* silicon (100)-(2×1) with a single chlorine on each dimer atom, etch step (*Si)2(*SiCl)SiCl + Cl(g) → (*Si)2SiCl2 + *SiCl• (Cl• breaking the Si-Si dimer bond), simulation cell with a 1.18 nm² cross-section parallel to the surface: HSE06-D3(BJ)//r2SCAN+rVV10 with a CCSD(T) cluster correction (remark: not checked against measurements; without the halogen atom's spin-orbit coupling) initial-state adsorption energy E_ads (negative values indicate binding) -0.07 eV, energy of reaction, separated reactants to product -1.40 eV
* β-Si3N4(0001) with 6.0 NH2 and 6.0 NH per nm², reaction N-H* + Si2Cl6 → N-SiCl3* + SiHCl3 (first ligand exchange; SiCl3 = trichlorosilyl), 1.50 nm² cell: rev-vdW-DF2//r2SCAN+rVV10 (remark: not checked against measurements; other bonds change too) binding energy before reaction (negative if bound) -0.72 eV
* α-cristobalite SiO2(101) with 4.9 single silanols per nm², reaction O-H* + AlEt3 → O-AlEt2* + C2H6 (first ligand exchange), 1.63 nm² cell: rev-vdW-DF2//r2SCAN+rVV10 (remark: not checked against measurements) binding energy before reaction (negative if bound) -1.15 eV, energy of the separated products relative to the separated reactants -2.01 eV, ΔE_rxn from the separated reactants to the separated products, at the most favourable site found -2.65 eV, ΔE_rxn from the separated reactants to the adsorbed products, prior to desorption -2.33 eV, energy of desorption of the gaseous product 0.32 eV
* Si0.5Ge0.5(100)-(2×1), with one Cl on each dimer atom, etch step (*Si)2(*SiCl)GeCl + Cl(g) → Ge-Cl-Si, with the radical bridging the two atoms whose bond has parted (Cl• breaking the Ge-Si dimer bond, from the Ge side), at a site where one Ge atom starts bonded to Cl at 2.16, Si at 2.40, Si at 2.41, Si at 2.46 Å, 1.22 nm² cell: RPBE//r2SCAN+rVV10 (remark: not checked against measurements; one random arrangement of the alloy; without the halogen atom's spin-orbit coupling) initial-state adsorption energy E_ads (negative values indicate binding) -0.10 eV
* Ge(100)-(2×1), OH + H on every dimer, non-alternating (all OH on the same side of the dimer row), reaction O-H* + Ti(OiPr)4 → O-Ti(OiPr)3* + iPrOH (first ligand exchange), cell cross-section 1.28 nm² parallel to the surface: HSE06-D3(BJ)//r2SCAN+rVV10 (remark: not checked against measurements) binding energy before reaction (negative if bound) -1.35 eV, energy of the separated products relative to the separated reactants -1.00 eV, ΔE_rxn from the separated reactants to the separated products, at the most favourable site found -1.05 eV, ΔE_rxn from the separated reactants to the adsorbed products, prior to desorption -1.39 eV, energy of desorption of the gaseous product 0.39 eV